First-principles data

an extra Sb atom in amorphous Ru50Ti50, relaxed from the largest voids, mean over sites; PBEsol on r²SCAN geometries (remark: the same calculation in r2SCAN missed its lab check; a learned potential made the glass; single hops understate the barrier to diffusion); energy barrier of the most facile single hop: 0.93 eV
B_i in amorphous Ru50Zr50, inserted into the largest voids, then relaxed, average over sites; r2SCAN (remark: this method missed its lab check; a learned potential made the glass; single hops understate the barrier to diffusion); energy barrier of the most facile single hop: 0.72 eV
In_i in amorphous Ni55W45, inserted into the largest voids, then relaxed, average over sites; r2SCAN (remark: this method missed its lab check; a learned potential made the glass; other atoms move most in some hops; some hops end in hardly any well; single hops understate the barrier to diffusion); energy barrier of the most facile single hop: 2.27 eV
Sb_i in amorphous Ni50Ta50, inserted into the largest voids, then relaxed, average over sites; r2SCAN (remark: this method missed its lab check; a learned potential made the glass; other atoms move most in some hops; single hops understate the barrier to diffusion); energy barrier of the most facile single hop: 1.90 eV
Au_i in amorphous Ir45Ta55, inserted into the largest voids, then relaxed, average over sites; PBEsol on r²SCAN geometries (remark: the same calculation in r2SCAN missed its lab check; a learned potential made the glass; single hops understate the barrier to diffusion); energy barrier of the most facile single hop: 1.75 eV
Ta_i in amorphous Hf41Si11N48, inserted into the largest voids, then relaxed, average over sites; r2SCAN (remark: this method missed its lab check; a learned potential made the glass; other atoms move most in some hops; single hops understate the barrier to diffusion); energy barrier of the most facile single hop: 1.45 eV; solution energy at the easiest hop's saddle against bulk Ta: 2.37 eV